Calculated properties

At the r2SCAN+U level, triclinic MgCo5(P2O7)4 (P-1) shows a mh* (∥ b) of 37 m0.

At the r2SCAN+rVV10 level, rhombohedral Tl2PbTe2 (R-3m) shows a hole effective mass mh* in the (001) plane of 0.10 m0 and a hole eff. mass (c direction) of 0.66 m0.